Sc2Cu2Ge3 (Cmcm) by r2SCAN meta-GGA → Vzz(Cu) -1.40 ×10²¹ V/m², quadrupole asymmetry parameter for copper 0.72, magnitude of e²qQ/h at the Cu site 7.46 MHz, highest NQR transition frequency for Cu 4.04 MHz